Computed values

Compound, Symmetry, System, Method, Remark, Result, measured
B3PAs2, No. 44, (100) in-plane biaxial strain of +2.4%, DFT (PBEsol), -, lowest ω_opt(Γ) (< 0 if imaginary) 179.2 1/cm, -
LaPtSb, P-6m2, -, DFT (PBEsol), -, lowest ω_opt(Γ) (< 0 if imaginary) -39.84 1/cm, -
ordered Si0.5Sn0.5, No. 166, (11-20) in-plane biaxial strain of +1%, PET-OMat-S (machine-learned potential), -, lowest ω_opt(Γ) (< 0 if imaginary) 52.26 1/cm, -
ordered InAs0.5Sb0.5, No. 115, -, PET-OMat-S (machine-learned potential), -, lowest ω_opt(Γ) (< 0 if imaginary) 43.32 1/cm, -
2H delafossite CuAlO2, -, -, DFT (PBEsol), -, lowest ω_opt(Γ) (< 0 if imaginary) 72.47 1/cm, -
alpha-SnO, P4/nmm, -0.8% biaxial strain in the (001) plane, revPBE+D3(BJ), -, lowest ω_opt(Γ) (< 0 if imaginary) 107.0 1/cm, -
TiNiSi2, No. 123, -, MACE-MPA-0 (machine-learned potential), -, lowest ω_opt(Γ) (< 0 if imaginary) 156.3 1/cm, -
CuAu-type In0.5Ga0.5As, -, "(001) biaxial strain, ε_∥ = +1.6%, ε_⊥ = 0", DFT (LDA), -, lowest ω_opt(Γ) (< 0 if imaginary) 61.30 1/cm, -
Ti2N2O, No. 36, -, SevenNet-0+D3(BJ) (machine-learned potential), -, lowest ω_opt(Γ) (< 0 if imaginary) 127.2 1/cm, -
Ba2ZrTiO6, Fm-3m, "+1.5% uniaxial strain along [110], other dimensions held", DFT (PBEsol), -, lowest ω_opt(Γ) (< 0 if imaginary) 74.37 1/cm, -
TiPtSi, Pnma, -, PET-MAD-S 1.6 (machine-learned potential), -, lowest ω_opt(Γ) (< 0 if imaginary) 70.16 1/cm, -
Ge-II, -, -, DFT (LDA), -, lowest ω_opt(Γ) (< 0 if imaginary) 73.40 1/cm, -
SrZn2P2, P-3m1, +3% shear strain between [11-20] and [0001], DFT (PBEsol), -, lowest ω_opt(Γ) (< 0 if imaginary) 81.66 1/cm, -
Ga4Al2N5Sb, No. 6, -, DFT (PBEsol), -, lowest ω_opt(Γ) (< 0 if imaginary) 72.74 1/cm, -
tetragonal perovskite PbTiO3, -, -, DFT (PBEsol), -, lowest ω_opt(Γ) (< 0 if imaginary) 89.30 1/cm; average ε_∞ 7.187; long-wavelength index of refraction (isotropic average) 2.681; birefringence (n_e − n_o) -0.109, "electronic permittivity 6.25, refractive index 2.6977 (at 589 nm)"
LiMg7, No. 187, -, CHGNet 0.3.0 (machine-learned potential), -, lowest ω_opt(Γ) (< 0 if imaginary) 67.54 1/cm, -
SnBi2Te4, -, sheet, DFT (LDA), -, lowest ω_opt(Γ) (< 0 if imaginary) 28.93 1/cm, -
Hf2Ti2CN3, R3m, -, PET-OMAD-S (machine-learned potential), -, lowest ω_opt(Γ) (< 0 if imaginary) 94.43 1/cm, -
KMgSb, No. 129, -, DFT (LDA), doubtful, lowest ω_opt(Γ) (< 0 if imaginary) 76.75 1/cm, -
rutile-type MnF2, -, -, MACE-MPA-0 (machine-learned potential), -, lowest ω_opt(Γ) (< 0 if imaginary) 65.84 1/cm, -
CdZnTe2, P-4m2, -3% biaxial strain in the (001) plane, DFT (PBE), -, lowest ω_opt(Γ) (< 0 if imaginary) 40.17 1/cm, -
tetragonal perovskite BaTiO3, -, "(100) biaxial strain, ε_∥ = +2.4%, ε_⊥ = 0", PBE+U, -, lowest ω_opt(Γ) (< 0 if imaginary) -158.5 1/cm, -
t-ZrO2, -, -, CHGNet 0.3.0 (machine-learned potential), -, lowest ω_opt(Γ) (< 0 if imaginary) -86.84 1/cm, -
InBSb2, No. 156, -, DFT (PBEsol), -, lowest ω_opt(Γ) (< 0 if imaginary) 26.28 1/cm, -
In3GaSe3S, No. 156, (0001) in-plane biaxial strain of -1.5%, r2SCAN+rVV10, -, lowest ω_opt(Γ) (< 0 if imaginary) 17.96 1/cm, -
InGa5Al2P8, Cm, -, GFN1-xTB (tight binding), -, lowest ω_opt(Γ) (< 0 if imaginary) 47.25 1/cm, -
MgMnO2, No. 166, -, DFT (PBEsol), not the ground state, lowest ω_opt(Γ) (< 0 if imaginary) 153.6 1/cm, -
LiCuInS3, Imm2, -, PET-MAD-S 1.6 (machine-learned potential), -, lowest ω_opt(Γ) (< 0 if imaginary) -189.1 1/cm, -
VAl2, No. 191, -, DFT (PBE), -, lowest ω_opt(Γ) (< 0 if imaginary) 27.90 1/cm, -
Cr4NbN5, No. 71, -, PET-OMat-S (machine-learned potential), -, lowest ω_opt(Γ) (< 0 if imaginary) -71.11 1/cm, -
FePd3Co3Al, No. 115, -, PET-OMat-S (machine-learned potential), -, lowest ω_opt(Γ) (< 0 if imaginary) 95.51 1/cm, -
CdCl2-type NiCl2, -, (0001) in-plane biaxial strain of -1%, DFT (LDA), -, lowest ω_opt(Γ) (< 0 if imaginary) 185.8 1/cm, -